Simulation summary

Q: What does r2SCAN meta-GGA give for RhCoV2 [#123]?
A: The unscreened plasma frequency is 5.31 eV, the square root of the mean-square Fermi velocity is 3.66 ×10⁵ m/s, the interconnect figure of merit ρλ is 7.00 ×10⁻¹⁶ Ω m², the lowest Drude plasma frequency is 4.39 eV, the ħω_p (max) is 5.71 eV and the ρλ product along the best axis is 5.77 ×10⁻¹⁶ Ω m².

Task: estimate the r2SCAN meta-GGA result for Tl5Tb3 [#63].
Answer: unscreened plasma frequency 3.14 eV, square root of the mean-square Fermi velocity 4.66 ×10⁵ m/s, interconnect figure of merit ρλ 24.8 ×10⁻¹⁶ Ω m², lowest Drude plasma frequency 2.95 eV, ħω_p (max) 3.27 eV and ρλ product along the best axis 23.5 ×10⁻¹⁶ Ω m²

Task: estimate the r2SCAN meta-GGA result for CaRh4In8 [I4/mmm].
Answer: unscreened plasma frequency 4.03 eV, square root of the mean-square Fermi velocity 4.98 ×10⁵ m/s, interconnect figure of merit ρλ 16.5 ×10⁻¹⁶ Ω m², lowest Drude plasma frequency 3.34 eV, ħω_p (max) 4.34 eV and ρλ product along the best axis 14.4 ×10⁻¹⁶ Ω m²

Task: estimate the r2SCAN meta-GGA result for Pt6RhTa2 [#12].
Answer: unscreened plasma frequency 3.25 eV, square root of the mean-square Fermi velocity 3.66 ×10⁵ m/s, interconnect figure of merit ρλ 18.4 ×10⁻¹⁶ Ω m², lowest Drude plasma frequency 2.89 eV, ħω_p (max) 3.58 eV and ρλ product along the best axis 16.6 ×10⁻¹⁶ Ω m²

Q: What does r2SCAN meta-GGA give for CaPd2P2 [P4/nmm]?
A: The unscreened plasma frequency is 4.15 eV, the square root of the mean-square Fermi velocity is 5.46 ×10⁵ m/s, the interconnect figure of merit ρλ is 17.0 ×10⁻¹⁶ Ω m², the lowest Drude plasma frequency is 3.14 eV, the ħω_p (max) is 4.57 eV and the ρλ product along the best axis is 14.0 ×10⁻¹⁶ Ω m².

Task: estimate the r2SCAN meta-GGA result for Au5ZnAl2 [C2/c].
Answer: unscreened plasma frequency 5.08 eV, square root of the mean-square Fermi velocity 7.51 ×10⁵ m/s, interconnect figure of merit ρλ 15.6 ×10⁻¹⁶ Ω m², lowest Drude plasma frequency 4.74 eV, ħω_p (max) 5.63 eV and ρλ product along the best axis 13.6 ×10⁻¹⁶ Ω m²

Task: estimate the r2SCAN meta-GGA result for PtRuNb [#63].
Answer: unscreened plasma frequency 4.80 eV, square root of the mean-square Fermi velocity 3.92 ×10⁵ m/s, interconnect figure of merit ρλ 9.84 ×10⁻¹⁶ Ω m², lowest Drude plasma frequency 3.97 eV, ħω_p (max) 5.51 eV and ρλ product along the best axis 7.77 ×10⁻¹⁶ Ω m²

Q: What does r2SCAN meta-GGA give for Co5Ir [Amm2]?
A: The unscreened plasma frequency is 5.18 eV, the square root of the mean-square Fermi velocity is 3.83 ×10⁵ m/s, the interconnect figure of merit ρλ is 8.40 ×10⁻¹⁶ Ω m², the lowest Drude plasma frequency is 4.66 eV, the ħω_p (max) is 5.86 eV and the ρλ product along the best axis is 6.75 ×10⁻¹⁶ Ω m².

Q: What does r2SCAN meta-GGA give for Ir8Y3B6 [#69]?
A: The unscreened plasma frequency is 2.55 eV, the square root of the mean-square Fermi velocity is 4.69 ×10⁵ m/s, the interconnect figure of merit ρλ is 37.2 ×10⁻¹⁶ Ω m², the lowest Drude plasma frequency is 1.49 eV, the ħω_p (max) is 3.32 eV and the ρλ product along the best axis is 21.6 ×10⁻¹⁶ Ω m².

Q: What does r2SCAN meta-GGA give for TiNbSi [Pnma]?
A: The unscreened plasma frequency is 3.03 eV, the square root of the mean-square Fermi velocity is 2.97 ×10⁵ m/s, the interconnect figure of merit ρλ is 17.3 ×10⁻¹⁶ Ω m², the lowest Drude plasma frequency is 2.48 eV, the ħω_p (max) is 3.66 eV and the ρλ product along the best axis is 12.1 ×10⁻¹⁶ Ω m².

Q: What does r2SCAN meta-GGA give for AlRh4Mg2Si [#123]?
A: The unscreened plasma frequency is 4.81 eV, the square root of the mean-square Fermi velocity is 8.19 ×10⁵ m/s, the interconnect figure of merit ρλ is 19.1 ×10⁻¹⁶ Ω m², the lowest Drude plasma frequency is 4.62 eV, the ħω_p (max) is 4.91 eV and the ρλ product along the best axis is 18.5 ×10⁻¹⁶ Ω m².

Q: What does r2SCAN meta-GGA give for IrTaHf [#59]?
A: The unscreened plasma frequency is 4.32 eV, the square root of the mean-square Fermi velocity is 4.41 ×10⁵ m/s, the interconnect figure of merit ρλ is 12.5 ×10⁻¹⁶ Ω m², the lowest Drude plasma frequency is 2.82 eV, the ħω_p (max) is 5.30 eV and the ρλ product along the best axis is 8.73 ×10⁻¹⁶ Ω m².

Task: estimate the r2SCAN meta-GGA result for NbScC [#59].
Answer: unscreened plasma frequency 3.18 eV, square root of the mean-square Fermi velocity 4.56 ×10⁵ m/s, interconnect figure of merit ρλ 23.6 ×10⁻¹⁶ Ω m², lowest Drude plasma frequency 1.65 eV, ħω_p (max) 4.28 eV and ρλ product along the best axis 12.5 ×10⁻¹⁶ Ω m²

Task: estimate the r2SCAN meta-GGA result for Rh2SrSi [#59].
Answer: unscreened plasma frequency 3.02 eV, square root of the mean-square Fermi velocity 4.22 ×10⁵ m/s, interconnect figure of merit ρλ 24.3 ×10⁻¹⁶ Ω m², lowest Drude plasma frequency 2.01 eV, ħω_p (max) 3.61 eV and ρλ product along the best axis 18.3 ×10⁻¹⁶ Ω m²

Q: What does r2SCAN meta-GGA give for PtIrMnTa [#47]?
A: The unscreened plasma frequency is 4.64 eV, the square root of the mean-square Fermi velocity is 4.92 ×10⁵ m/s, the interconnect figure of merit ρλ is 12.8 ×10⁻¹⁶ Ω m², the lowest Drude plasma frequency is 4.34 eV, the ħω_p (max) is 4.99 eV and the ρλ product along the best axis is 12.4 ×10⁻¹⁶ Ω m².

Task: estimate the r2SCAN meta-GGA result for Y4CoPt3 [Pmm2].
Answer: unscreened plasma frequency 3.39 eV, square root of the mean-square Fermi velocity 3.66 ×10⁵ m/s, interconnect figure of merit ρλ 18.1 ×10⁻¹⁶ Ω m², lowest Drude plasma frequency 2.48 eV, ħω_p (max) 4.03 eV and ρλ product along the best axis 13.6 ×10⁻¹⁶ Ω m²

Q: What does r2SCAN meta-GGA give for SnMnAgSe4 [#74]?
A: The unscreened plasma frequency is 1.61 eV, the square root of the mean-square Fermi velocity is 2.69 ×10⁵ m/s, the interconnect figure of merit ρλ is 56.6 ×10⁻¹⁶ Ω m², the lowest Drude plasma frequency is 1.46 eV, the ħω_p (max) is 1.73 eV and the ρλ product along the best axis is 46.0 ×10⁻¹⁶ Ω m².

Task: estimate the r2SCAN meta-GGA result for Sc2GeSe [#59].
Answer: unscreened plasma frequency 2.11 eV, square root of the mean-square Fermi velocity 5.04 ×10⁵ m/s, interconnect figure of merit ρλ 58.3 ×10⁻¹⁶ Ω m², lowest Drude plasma frequency 1.87 eV, ħω_p (max) 2.24 eV and ρλ product along the best axis 53.7 ×10⁻¹⁶ Ω m²

Q: What does r2SCAN meta-GGA give for AgPd2Rh [#166]?
A: The unscreened plasma frequency is 6.24 eV, the square root of the mean-square Fermi velocity is 4.87 ×10⁵ m/s, the interconnect figure of merit ρλ is 7.62 ×10⁻¹⁶ Ω m², the lowest Drude plasma frequency is 5.45 eV, the ħω_p (max) is 6.60 eV and the ρλ product along the best axis is 6.57 ×10⁻¹⁶ Ω m².

Q: What does r2SCAN meta-GGA give for Ga2Au3Ba3 [#63]?
A: The unscreened plasma frequency is 2.25 eV, the square root of the mean-square Fermi velocity is 3.01 ×10⁵ m/s, the interconnect figure of merit ρλ is 32.7 ×10⁻¹⁶ Ω m², the lowest Drude plasma frequency is 1.79 eV, the ħω_p (max) is 2.56 eV and the ρλ product along the best axis is 26.5 ×10⁻¹⁶ Ω m².

Task: estimate the r2SCAN meta-GGA result for Fe3Cr3Ta6C2 [#44].
Answer: unscreened plasma frequency 1.22 eV, square root of the mean-square Fermi velocity 1.49 ×10⁵ m/s, interconnect figure of merit ρλ 55.5 ×10⁻¹⁶ Ω m², lowest Drude plasma frequency 1.14 eV, ħω_p (max) 1.33 eV and ρλ product along the best axis 45.8 ×10⁻¹⁶ Ω m²

Task: estimate the r2SCAN+rVV10 result for barium tritelluride [#25].
Answer: unscreened plasma frequency 3.02 eV, square root of the mean-square Fermi velocity 8.32 ×10⁵ m/s, interconnect figure of merit ρλ 50.2 ×10⁻¹⁶ Ω m², lowest Drude plasma frequency 0.25 eV, ħω_p (max) 3.97 eV and ρλ product along the best axis 31.1 ×10⁻¹⁶ Ω m²

Task: estimate the r2SCAN meta-GGA result for SnRu2Ca2Si [#99].
Answer: unscreened plasma frequency 1.91 eV, square root of the mean-square Fermi velocity 2.95 ×10⁵ m/s, interconnect figure of merit ρλ 43.9 ×10⁻¹⁶ Ω m², lowest Drude plasma frequency 1.12 eV, ħω_p (max) 2.20 eV and ρλ product along the best axis 35.2 ×10⁻¹⁶ Ω m²

Task: estimate the r2SCAN meta-GGA result for AlPd6Ba2B [#166].
Answer: unscreened plasma frequency 3.27 eV, square root of the mean-square Fermi velocity 4.38 ×10⁵ m/s, interconnect figure of merit ρλ 21.7 ×10⁻¹⁶ Ω m², lowest Drude plasma frequency 2.57 eV, ħω_p (max) 3.57 eV and ρλ product along the best axis 18.9 ×10⁻¹⁶ Ω m²

Task: estimate the r2SCAN meta-GGA result for ZrP5 [#11].
Answer: unscreened plasma frequency 1.62 eV, square root of the mean-square Fermi velocity 2.65 ×10⁵ m/s, interconnect figure of merit ρλ 59.1 ×10⁻¹⁶ Ω m², lowest Drude plasma frequency 1.32 eV, ħω_p (max) 1.86 eV and ρλ product along the best axis 48.4 ×10⁻¹⁶ Ω m²

Task: estimate the r2SCAN meta-GGA result for GaCoV4C2 [#187].
Answer: unscreened plasma frequency 1.53 eV, square root of the mean-square Fermi velocity 1.52 ×10⁵ m/s, interconnect figure of merit ρλ 34.9 ×10⁻¹⁶ Ω m², lowest Drude plasma frequency 1.10 eV, ħω_p (max) 1.71 eV and ρλ product along the best axis 28.5 ×10⁻¹⁶ Ω m²

Task: estimate the r2SCAN meta-GGA result for VCr2Te4 [#12].
Answer: unscreened plasma frequency 1.51 eV, square root of the mean-square Fermi velocity 2.66 ×10⁵ m/s, interconnect figure of merit ρλ 62.3 ×10⁻¹⁶ Ω m², lowest Drude plasma frequency 1.08 eV, ħω_p (max) 1.71 eV and ρλ product along the best axis 51.3 ×10⁻¹⁶ Ω m²

Q: What does r2SCAN meta-GGA give for Nb2TaTi6 [#72]?
A: The unscreened plasma frequency is 2.12 eV, the square root of the mean-square Fermi velocity is 1.73 ×10⁵ m/s, the interconnect figure of merit ρλ is 21.0 ×10⁻¹⁶ Ω m², the lowest Drude plasma frequency is 2.04 eV, the ħω_p (max) is 2.25 eV and the ρλ product along the best axis is 19.4 ×10⁻¹⁶ Ω m².

Task: estimate the r2SCAN meta-GGA result for Ir2RuW [#40].
Answer: unscreened plasma frequency 4.82 eV, square root of the mean-square Fermi velocity 5.77 ×10⁵ m/s, interconnect figure of merit ρλ 13.0 ×10⁻¹⁶ Ω m², lowest Drude plasma frequency 4.58 eV, ħω_p (max) 5.20 eV and ρλ product along the best axis 10.8 ×10⁻¹⁶ Ω m²

Q: What does r2SCAN meta-GGA give for Ga2Ni2Ca [#139]?
A: The unscreened plasma frequency is 4.80 eV, the square root of the mean-square Fermi velocity is 5.62 ×10⁵ m/s, the interconnect figure of merit ρλ is 12.9 ×10⁻¹⁶ Ω m², the lowest Drude plasma frequency is 4.76 eV, the ħω_p (max) is 4.88 eV and the ρλ product along the best axis is 11.8 ×10⁻¹⁶ Ω m².

Task: estimate the r2SCAN meta-GGA result for Pd7Zr3Si4 [#12].
Answer: unscreened plasma frequency 2.44 eV, square root of the mean-square Fermi velocity 2.70 ×10⁵ m/s, interconnect figure of merit ρλ 24.2 ×10⁻¹⁶ Ω m², lowest Drude plasma frequency 2.23 eV, ħω_p (max) 2.62 eV and ρλ product along the best axis 21.3 ×10⁻¹⁶ Ω m²

Task: estimate the r2SCAN meta-GGA result for PtBaSi [#198].
Answer: unscreened plasma frequency 2.48 eV, square root of the mean-square Fermi velocity 5.33 ×10⁵ m/s and interconnect figure of merit ρλ 42.7 ×10⁻¹⁶ Ω m²